{"formula": "O-site N with added H close to the a-HfO₂/a-In₃GaZn₂O₈ interface", "case": "6.4 Å deep in a-In₃GaZn₂O₈, measured from interface 1", "xc": "HSE", "remark": "one site in one model; the passivant doesn't stay bonded at the defect", "net spin moment (charge state +1) [μB]": 1, "largest Hirshfeld spin of one atom, on N (charge state +1) [μB]": 0.78}
{"formula": "an O vacancy near the interface of amorphous HfO2 on amorphous SiO2", "case": "5.5 Å into the amorphous HfO2 from interface 1, at a site bonded to 3 Hf", "xc": "HSE", "remark": "one site in one model", "net spin moment (charge state 0) [μB]": 0.00, "shortest distance across the vacancy, Hf-Hf (charge state 0) [Å]": 2.99}